First-principles data

crystal, system, functional, remark, result
the gas-phase reaction Ir(acac)(cod) → Ir(cyclo[CH2CH2CHCHCH2CHCHCH])(acac) + H, "acac: acetylacetonate, cod: 1,5-cyclooctadiene", r2SCAN-D4//PBE0-D3(BJ), not checked against measurements, ΔH_298K of reaction 357.4 kJ mol⁻¹
gas-phase reaction WOBr3 → WOBr2 + Br, -, ωB97M(2)//PBE0-D3(BJ), not checked against measurements; a ground state's spin is unsure, ΔH_298K of reaction 309.9 kJ mol⁻¹
gas-phase abstraction Ir(EtCp)(cod) + OH → Ir(cyclo[C(CHCH3)CHCHCHCH])(cod) + H2O, "cod: 1,5-cyclooctadiene", r2SCAN-D4//ωB97X-D3(BJ), the same calculation in ωB97M-V missed its lab check on transition metals' reaction enthalpies, 298 K reaction enthalpy -130.8 kJ mol⁻¹
the gas-phase reaction AlH2(CH2CHCH2) → AlH + CH3CHCH2, -, PBE0-D3(BJ), the same calculation in ωB97M-V missed its lab check, "ΔH_298K of reaction 145.5 kJ mol⁻¹; ΔrS at 298 K, 1 bar 147 J/(mol K)"
gas-phase reaction CF3C(O)CCOH → CF3C(O)CCO + H, -, PBE0-D3(BJ), not checked against measurements, "ΔH_298K of reaction 273.7 kJ mol⁻¹; ΔrS at 298 K, 1 bar 127 J/(mol K)"
gas-phase insertion pathway from MoOCl₄ + SiH₂ to MoO(SiH₂Cl)Cl₃, -, PBE0-D3(BJ)//ωB97X-D3(BJ), "the same calculation in ωB97M-V missed its lab check on transition metals' reaction enthalpies; a species has a lower, rearranged form", 298 K reaction enthalpy -303.7 kJ mol⁻¹
gas-phase reaction Mo(NEt2)4 → Mo(NHEt)(NEt2)3 + C2H4, -, ωB97M-V//PBE0-D3(BJ), not checked against measurements, "ΔH_298K for the reaction 80.7 kJ mol⁻¹; ΔG (298 K, 1 bar) 26 kJ mol⁻¹; ΔG (500 K, 1 bar) -12 kJ mol⁻¹; ΔG (700 K, 1 bar) -51 kJ mol⁻¹"
the gas-phase addition MoOCl3 + H2 → MoH(OH)Cl3, -, ωB97M-V//ωB97X-D3(BJ), not checked against measurements, "298 K reaction enthalpy 61.1 kJ mol⁻¹; reaction Gibbs free energy (T = 100 °C, p = 1 bar) 105.3 kJ mol⁻¹; reaction Gibbs free energy (T = 200 °C, p = 1 bar) 117.0 kJ mol⁻¹; reaction Gibbs free energy (T = 300 °C, p = 1 bar) 128.8 kJ mol⁻¹; reaction Gibbs free energy (T = 400 °C, p = 1 bar) 140.5 kJ mol⁻¹"
bimolecular oxidative-addition reaction between Mo(C₆H₆)(CO)₂(g) and SiH₄(g) producing MoH(C₆H₆)(SiH₃)(CO)₂(g), -, r2SCAN-D4//ωB97X-D3(BJ), the same calculation in ωB97M-V missed its lab check on transition metals' reaction enthalpies; the bond is only partly broken in the product, 298 K reaction enthalpy -134.1 kJ mol⁻¹
the gas-phase reaction SiCl3(NEt2) → SiCl3(NHEt) + C2H4, -, r2SCAN-D4//PBE0-D3(BJ), not checked against measurements, ΔH_298K for the reaction 77.8 kJ mol⁻¹
the gas-phase reaction SeH(SiMe3) → Se + SiHMe3, -, PBE0-D3(BJ), not checked against measurements, ΔH_298K for the reaction 274.9 kJ mol⁻¹; molar reaction entropy Δ_rS_m at 298 K and 1 bar 110 J/(mol K)
"TaF₅ + CH₃CH(CH₃)OH → Ta(CH₃CH(CH₃)O)F₄ + HF (protonolysis, gas phase)", -, CCSD(T)//ωB97X-D3(BJ), the same calculation in ωB97M-V missed its lab check on transition metals' reaction enthalpies, 298 K reaction enthalpy -7.6 kJ mol⁻¹
gas-phase reaction Ru(chd)(CO)2 + Si(CH3)(OSiH3)3 → Ru(Si(OSiH3)3)(CH3)(chd)(CO)2, "second reactant: a molecular model of a methyl; surface modeled: a low-k organosilicate; chd: 1,3-cyclohexadiene", PBE0-D3(BJ)//ωB97X-D3(BJ), not checked against measurements, 298 K reaction enthalpy -6.4 kJ mol⁻¹
bimolecular gas-phase exchange MoO₂I₂ + SiH(CH₃)₃ → MoH(O)₂I + SiI(CH₃)₃, -, PBE0-D3(BJ)//ωB97X-D3(BJ), not checked against measurements, 298 K reaction enthalpy 35.0 kJ mol⁻¹
the gas-phase reaction Pt(MeCp)(CH3)3 → Pt(MeCp)(CH2)(CH3) + CH4, -, rev-vdW-DF2//PBE0-D3(BJ), not checked against measurements, ΔH_298K of reaction 72.9 kJ mol⁻¹
gas-phase reaction Si(nBu)(NMe2)3 → SiH(NMe2)3 + C4H8, C4H8: 1-butene, ωB97M(2)//PBE0-D3(BJ), not checked against measurements, ΔH_298K for the reaction 121.3 kJ mol⁻¹
the gas-phase reaction Al(dmap)(CH3)2 → Al(CH3N(CH2)CH2CH(CH3)O)(CH3) + CH4, dmap: 1-dimethylamino-2-propoxide, r2SCAN-D4//PBE0-D3(BJ), not checked against measurements, ΔH_298K of reaction 100.4 kJ mol⁻¹
gas-phase reaction cyclo[CH2CH2CH2CH2CHCH] → cyclo[CH2CH2CH2CHCHCH] + H, -, ωB97M(2)//PBE0-D3(BJ), not checked against measurements, ΔH_298K of reaction 352.9 kJ mol⁻¹
the gas-phase ligand exchange WCl5 + AlH3 → WHCl4 + AlH2Cl, -, ωB97M-V//ωB97X-D3(BJ), not checked against measurements; strong spin-orbit coupling is left out, "298 K reaction enthalpy -84.2 kJ mol⁻¹; reaction Gibbs free energy (T = 100 °C, p = 1 bar) -97.3 kJ mol⁻¹; reaction Gibbs free energy (T = 200 °C, p = 1 bar) -100.7 kJ mol⁻¹; reaction Gibbs free energy (T = 300 °C, p = 1 bar) -104.2 kJ mol⁻¹; reaction Gibbs free energy (T = 400 °C, p = 1 bar) -107.5 kJ mol⁻¹"
gas-phase reaction Hf(NMe2)3(OEt) → HfH(NMe2)3 + MeCHO, -, CCSD(T)//PBE0-D3(BJ), not checked against measurements, ΔH_298K for the reaction 236.2 kJ mol⁻¹
gas-phase reaction MoEt4 → MoHEt3 + C2H4, -, r2SCAN-D4//PBE0-D3(BJ), not checked against measurements, ΔH_298K for the reaction 131.6 kJ mol⁻¹
protolytic elimination of CH₃CHCH₂ from Pt(CH₂CHCH₂)₂ + HCl to form Pt(CH₂CHCH₂)Cl in the gas phase, -, PW6B95-D3(BJ)//ωB97X-D3(BJ), the same calculation in ωB97M-V missed its lab check on transition metals' reaction enthalpies, 298 K reaction enthalpy -25.5 kJ mol⁻¹
gas-phase reaction cyclo[CH2CH2CH2CHCH] → cyclo[CH2CHCH2CHCH] + H, -, ωB97M-V//PBE0-D3(BJ), not checked against measurements, ΔH_298K of reaction 401.5 kJ mol⁻¹
gas-phase reaction AsF3 + H2O → AsF2(OH) + HF, -, r2SCAN-D4//PBE0-D3(BJ), not checked against measurements, ΔH_298K for the reaction 20.3 kJ mol⁻¹